Calculated properties

SiMe3(OMe) adsorbed on Ir(111), with a quarter layer of O in fcc hollows (2×2), molecularly adsorbed at 0.98 per nm² by r2SCAN+rVV10 (remark: a bond of the surface opens) -> minimum O-Ir distance between adsorbate O and surface Ir 2.46 Å, largest change in Si-O bond length on adsorption 0.050 Å, largest change in C-O bond length on adsorption 0.020 Å, largest change in C-H bond length on adsorption 0.017 Å